With DFT (PBEsol), we obtain for Ag4S3O3 in P1 (+2% equibiaxial strain in (100)) (remark: doubtful: the gap is so narrow that the bands may be crossed or inverted) a theoretical Eg (direct) of 0.114 eV. With DFT (r2SCAN), we obtain for Zn4CsP3 in P4/mmm (+1.2% strain applied along the [001] axis) a theoretical Eg (direct) of 0.443 eV. Calculations on Ag2O3 in Fdd2 with PBEsol+D3 yield a theoretical Eg (direct) of 0.759 eV. With hybrid DFT (HSE06), we obtain for SnMg3Se4 in Cmmm a theoretical Eg (direct) of 2.078 eV. With rVV10, we obtain for Bi2S2Se in R-3m a theoretical Eg (direct) of 0.533 eV. With hybrid DFT (HSE06), we obtain for rhombohedral Al4C3 in R-3m (-3% biaxial strain in (10-10), no Poisson relaxation) a theoretical Eg (direct) of 2.797 eV. In experiments on unstrained ZnGeP2 (chalcopyrite, I-42d), the smallest direct gap is 2.37 eV (300 K, A transition, pseudodirect material). Calculations on chalcopyrite ZnGeP2 in I-42d (+3.6% biaxial strain in the (001) plane) with evGW@r2SCAN yield a theoretical Eg (direct) of 1.689 eV. In experiments on unstrained In0.5Ga0.5P (CuPt-ordered, R3m), the band gap is 1.85 eV (298 K, ordered alloy, smallest gap observed). Calculations on CuPt-ordered In0.5Ga0.5P (+1% equibiaxial strain in (10-10)) with DFT (r2SCAN) yield a theoretical Eg (direct) of 0.953 eV.